DFT results

Compound; Case; Theory; Remark; Result
bare α-quartz SiO2(0001), closed by siloxane bridges; etch step (*O)4Si + HF(g) + HF(g) → (*O)3SiF + *OH + HF(g) (HF breaking the Si-O back bond, with a second HF as the proton's relay), 1.44 nm² cell; transition-state theory on r2SCAN+rVV10; "this method missed its lab check on barriers; a higher saddle may lie on the way; a lower path may exist"; "log base 10 of the per-second reaction rate constant of the adsorbed species at 25 °C -38.0; log base 10 of the per-second reaction rate constant of the adsorbed species at 250 °C -17.3; log base 10 of the per-second reaction rate constant of the adsorbed species at 600 °C -6.3"
otherwise H-saturated Si(001)(2×1); "reaction SiH2Cl* + H* → SiH2* + HCl(g) (elimination from an adsorbed fragment; the group's Cl leaves with the other site's H) at the two atoms of one dimer (Ge-SiH2Cl and Ge-H), cell cross-section 2.36 nm² parallel to the surface"; transition-state theory on ωB97M-V//r2SCAN+rVV10; "not checked against measurements; a lower path may exist"; "log10(k/s⁻¹) from the start of the reaction path at 400 °C -9.2; log10(k/s⁻¹) from the start of the reaction path at 600 °C -4.0; log10(k/s⁻¹) from the start of the reaction path at 800 °C -0.7; log10(k/s⁻¹) from the start of the reaction path at 1000 °C 1.6"
H-covered GaN(0001), strained by −1.5% in its plane; reaction H* + H* → H2(g) (recombinative desorption) at two neighbouring top atoms (Ga-H and Ga-H), θ(H) = 3/4, in-plane cell area 1.02 nm²; transition-state theory on r2SCAN+rVV10; this method missed its lab check on barriers; "log10 of the rate coefficient for crossing the barrier, in s⁻¹, at 700 °C 1.1; log10 of the rate coefficient for crossing the barrier, in s⁻¹, at 900 °C 3.4; log10 of the rate coefficient for crossing the barrier, in s⁻¹, at 1100 °C 5.0"
Si(100)-(2×1) passivated with one H per dimer atom (two per dimer); etch step (*Si)2(*SiH)SiH + HF(g) + H2O(g) → (*Si)2(*SiH)SiF + H2(g) + H2O(g) (HF replacing H, with H2O as the proton's relay), simulation cell with a 1.18 nm² cross-section parallel to the surface; transition-state theory on ωB97M-V//r2SCAN+rVV10; r2SCAN+rVV10 missed its lab check on barriers; "log10 of the kinetic constant in s⁻¹ for the adsorbed molecule passing over the barrier at 25 °C -9.9; log10 of the kinetic constant in s⁻¹ for the adsorbed molecule passing over the barrier at 250 °C -0.6; log10 of the kinetic constant in s⁻¹ for the adsorbed molecule passing over the barrier at 600 °C 4.3"
β-Si3N4(0001) with 6.0 surface NH2 and 6.0 surface NH species per square nanometre; "reaction N-Ti(NMe2)3* + NH3 → N-Ti(NH2)(NMe2)2* + HNMe2 (co-reactant's ligand exchange; following N-H* + Ti(NMe2)4 → N-Ti(NMe2)3* + HNMe2; the grafted Ti is bonded to one NH of the surface), cell cross-section 1.50 nm² parallel to the surface"; transition-state theory on ωB97M-V//r2SCAN+rVV10; r2SCAN+rVV10 missed its lab check on barriers; "log10[k(300 °C)/s⁻¹], starting from the adsorbed state 6.3; log10[k(400 °C)/s⁻¹], starting from the adsorbed state 7.3"
otherwise H-saturated Ge(001)(2×1); reaction CH3* + H* → CH4(g) (recombinative desorption) at the two atoms of one dimer (Ge-CH3 and Ge-H), cell cross-section 2.56 nm² parallel to the surface; transition-state theory on HSE06-D3(BJ)//r2SCAN+rVV10 with a ωB97M-V cluster correction; r2SCAN+rVV10 missed its lab check on barriers; "log10 of the rate coefficient for crossing the barrier, in s⁻¹, at 300 °C -9.8; log10 of the rate coefficient for crossing the barrier, in s⁻¹, at 400 °C -6.3; log10 of the rate coefficient for crossing the barrier, in s⁻¹, at 500 °C -3.7"
clean (110) surface of Mo; reaction AlMe2(OiPr) → AlMe(OiPr)* + Me* (dissociative adsorption), cell cross-section 1.12 nm² parallel to the surface; transition-state theory on r2SCAN+rVV10; "this method missed its lab check on barriers; a higher saddle may lie on the way; the saddle covers only a later part of the step"; log10(k/s⁻¹) from the start of the reaction path at 100 °C 11.9